First-principles data

| Crystal | Space group | Case | Functional | Remark | Result |
|---|---|---|---|---|---|
| near-interfacial V_O in an amorphous Al2O3/InGa3Zn2O8 bilayer, both layers amorphous | - | 2.3 Å into the amorphous InGa3Zn2O8 from interface 2, total charge +1, reaction: H in the O vacancy → the vacancy + H on a nearby anion | HISS + transition-state theory with a kT/h prefactor | one path at one site in one model; the products have a lower arrangement; not checked against measurements | log10 of the backward rate constant in s⁻¹, including ZPE correction, at 125 °C 4.6; log10 of the backward rate constant in s⁻¹, including ZPE correction, at 400 °C 8.3 |
| Y–Ga co-doped polar o-phase ZrO2 (Pca2_1) with Y on 6.25% and Ga on 6.25% of cation sites, compensated by vacancies on 3.12% of O sites | - | zero stress, single Zr28Y2Ga2O62 SQS, single domain, axis 1 ∥ long axis, axis 3 ∥ P (fluorite reference) | GGA-PBEsol | not checked against measurements; functionals disagree widely | piezoelectric tensor component e33 -1.61 C m⁻² |
| IrAl(001)/BaTiO3(001)/IrAl(001) capacitor (P4mm film, Ir-terminated electrodes) under short-circuit boundary conditions | - | 17-cation-layer film, BaO termination, CsCl-structured IrAl strained to the film lattice, abrupt monodomain model | TASK on r2SCAN+rVV10 geometries | the same calculation in r2SCAN+rVV10 missed its lab check; the electrode is strained by up to 6.2%; carriers spilled into the film in r2SCAN+rVV10, so barriers and fields reflect a pinned band edge, not the interface; includes any change in the interface's bonding | n-type Schottky barrier for P away from the electrode relative to P toward it -1.07 eV |
| OH-covered wurtzite CoO(0001) (5.7 bridging OH/nm²) as a model for the native oxide on Co | - | MoF6 adsorbed, 1.40 nm² slab cell, gas phase at 10 Pa | transition-state theory on rev-vdW-DF2//r2SCAN+rVV10 | not checked against measurements; includes a rearrangement of the surface; this method nearly closes the oxide's gap | log10 of the fractional coverage of physisorbed or chemisorbed intact molecules in equilibrium with the gas at 250 °C, not counting reactions 0.0 |
| S at the (11-23)[1-100] symmetric tilt grain boundary of hcp Ru | - | areal solute density 1/0.83 nm⁻² | r²SCAN | this method missed its lab check | E_seg at the most favorable segregation site, relative to a substitutional site in bulk Ru (negative if bound) -2.15 eV |
| fragmentation of adsorbed Ta(CH3)2Cl into Ta(CH3)Cl and CH3 adspecies on Si-terminated TaSi2(10-12) | - | - | rev-vdW-DF2 | - | tantalum-carbon distance in the activated complex (bond being broken) 3.70 Å; transition-state imaginary-mode wavenumber with immobile slab atoms, sign dropped 38 cm-1; net adsorbate charge at the transition state from Bader analysis -0.15 e; ZPVE correction to the forward barrier height -0.02 eV |
| IGZO | R3m | point defect Nb(Zn), ordered structure, charge state +3, phonon-carrier scattering neglected, defect concentration 1×10²⁰ cm⁻³, directionally averaged | PBEsol (partly with r2SCAN force constants) + T-matrix and Boltzmann transport | the same calculation in r2SCAN missed its lab check on dopants that give free carriers; the defect's scattering is probably a little low; the real, disordered material conducts heat much less well | lattice thermal conductivity at 300 K with a boundary scattering length of 20 nm 4.44 W m⁻¹ K⁻¹; lattice thermal conductivity at 300 K with a boundary scattering length of 100 nm 7.08 W m⁻¹ K⁻¹; lattice thermal conductivity at 300 K with a boundary scattering length of 1000 nm 11.5 W m⁻¹ K⁻¹ |
| gaseous Bi(OMe)3 | - | name: trimethoxobismuth | ωB97X-D3(BJ) | - | central atom–ligand distance d(Bi–O) 2.045 Å; ∠O–Bi–O 97 deg |
| a free-standing (100) film of 7 cation layers cut from tetragonal (P42/nmc) ZrO2 | - | indexed on a 3.6 × 3.6 × 5.2 Å cell, bare | r2SCAN+rVV10 | not checked against measurements | ECoN in cation layer 1 from the surface (mean of both sides) 5.6; ECoN in cation layer 2 from the surface (mean of both sides) 6.7; ECoN in cation layer 3 from the surface (mean of both sides) 5.9; ECoN in cation layer 4 from the surface (mean of both sides) 7.2 |
| bare Mo(110) slab | - | surface Mo atom (bonded to 10 Mo, and to O of the adsorbate; 0.1 Å above the adsorbate-free surface's top heavy atom) beside intact adsorbed NO, at a coverage of 0.89/nm² | r2SCAN on r2SCAN+rVV10 geometries | - | Q_Bader of Mo (ground state) 0.22 e; net Bader charge of the core-ionized molybdenum atom, core-hole charge included -0.20 e |
| monoclinic arsenic(III) telluride | - | point defect C(As), Wyckoff position 4i, 3-fold coordinated by Te, average bond length 2.67 Å | r2SCAN+rVV10 with HSE06 band edges | a lower state may be missing; a charge may not be stable; this method missed its lab check | lowest stable defect charge state -1 e |
| V(NEtMe)4 adsorbed on bare Cu(111) | - | coverage 0.67 per nm², intact | r2SCAN+rVV10 | - | sum of the net atomic Bader charges over the adsorbate 0.09 e; Φ(with adsorbate) − Φ(without adsorbate) -1.04 eV; absolute Hirshfeld spin moment of the adsorbate 0.96 μ_B |
| amorphous In-Ga-Zn oxide (In:Ga:Zn = 5:1:6) | - | In atom (bonded to 6 O; 3.99 Å from the defect) at an O vacancy (charge +2; the missing O was bonded to 3 In and 1 Zn; nearest metals In at 2.4 Å, In at 2.5 Å, Zn at 2.7 Å, In at 2.9 Å and Zn at 3.1 Å) | r²SCAN | such values missed their lab check, which had only other elements; a learned potential made the glass; the sign means little, as η is near 1 | indium-115 quadrupolar coupling C_Q -160 MHz; EFG tensor asymmetry 0.90 |
| amorphous SiO2 with 4.1 OH per nm² | - | (cyclopentadienyl)indium adsorbed, 1.45 nm² cell | transition-state theory on HSE06-D3(BJ)//r2SCAN+rVV10 | not checked against measurements; one patch of a glass that a learned potential made; the reference surface relaxed to a lower form; the slab has a lower form | molecular desorption activation energy from the local Arrhenius slope at 250 °C 0.82 eV; log10(k_des/s⁻¹) for molecular desorption at 150 °C 6.1; log10(k_des/s⁻¹) for molecular desorption at 250 °C 8.0; log10(k_des/s⁻¹) for molecular desorption at 350 °C 9.3; log10(k_des/s⁻¹) for molecular desorption at 450 °C 10.1 |
| titanium monosilicide | Pnma | freestanding (001) thin film (t = 1.25 nm), 20 layers of atoms, each face ending in silicon and titanium, cut 1.13 Å above the Si/Ti layer beneath | PBEsol on rescaled r2SCAN geometries | - | g(EF), electronic density of states per atom at the Fermi level 0.829 states/(eV atom) |
| H2Se adsorbed on TiN(111), with a full layer of NH in the places of the next N | - | coverage 1.08 per nm², intact | r2SCAN+rVV10 | an idealized termination | closest-contact distance between adsorbate Se and surface H atoms not bonded to each other 2.90 Å; largest Se-H bond length change upon adsorption 0.010 Å |